Computed values

We ran WC on the (100) surface of marcasite-type FeSe2 (Pnnm) (16.5 Å film) (remark: doubtful: it includes the strain energy of another functional's geometry) and found that its surface energy is 1.77 J/m2. We ran DFT-PBEsol on the (11-20) surface plane of PbCdTe2 (R-3m) (film thickness 8.8 Å) and found that its surface energy is 0.30 J/m2. Experimentally, In (phase not stated) has a mean surface energy of 0.674 J/m² (high temperature, printed temperature unit doubtful). We ran DFT-PBE on the (111) surface of In (Im-3m) (9.9 Å film) (remark: doubtful) and found that its surface energy is 0.29 J/m2. When the (11-20) surface plane of NiPt (R-3m) (film thickness 8.0 Å) is calculated with DFT (LDA) (remark: doubtful: it includes the strain energy of another functional's geometry), the surface energy is 2.93 J/m2. When the (0001) surface plane of hcp Ru (P6_3/mmc) (film thickness 6.4 Å) is calculated with DFT-PBEsol (remark: doubtful: it includes the strain energy of another functional's geometry), the surface energy is 3.01 J/m2. Experimentally, MgO (Fm-3m) has a mean surface energy of 1.2 J/m² (approximate). We ran PW91 on the (110) surface of MgO (Fm-3m) (10.5 Å film) (remark: doubtful: it includes the strain energy of another functional's geometry) and found that its surface energy is 2.15 J/m2. When the (010) surface plane of TaNbN2 (Pmm2) (film thickness 10.3 Å) is calculated with PET-OMat-S (machine-learned potential), the surface energy is 2.64 J/m2. When the (11-20) surface plane of ZrTa2C3 (P-3m1) (film thickness 9.6 Å) is calculated with DFT-r2SCAN, the surface energy is 3.46 J/m2. We ran DFT-r2SCAN on the (010) surface plane of WSiGe (Pmmn) (film thickness 8.0 Å) (remark: doubtful: it includes the strain energy of another functional's geometry) and found that its surface energy is 2.02 J/m2. When the (11-20) surface of CrN (P-6m2) (5.4 Å film) is calculated with DFT-PBE, the surface energy is 2.48 J/m2. When the (110) surface of ThPdSn (F-43m) (14.2 Å film) is calculated with rev-vdW-DF2 (remark: doubtful: it includes the strain energy of another functional's geometry), the surface energy is 1.52 J/m2. When the (100) surface plane of InGaAl3As5 (Imm2) (film thickness 8.1 Å) is calculated with PET-OMAD-S (machine-learned potential), the surface energy is 0.68 J/m2. When the (10-11) surface plane of mitrofanovite Pt3Te4 (film thickness 10.4 Å) is calculated with DFT-r2SCAN (remark: doubtful: it includes the strain energy of another functional's geometry), the surface energy is 0.78 J/m2. We ran DFT-r2SCAN on the (100) surface plane of In3Ga2AlP6 (C2) (film thickness 18.0 Å) and found that its surface energy is 0.77 J/m2. We ran rev-vdW-DF2 on the (111) surface plane of CaF2-type NiSi2 (film thickness 9.3 Å) (remark: doubtful: it includes the strain energy of another functional's geometry) and found that its surface energy is 1.24 J/m2. When the (100) surface plane of TaNbAsP (Imm2) (film thickness 5.0 Å) is calculated with PET-MAD-S 1.6 (machine-learned potential), the surface energy is 2.55 J/m2.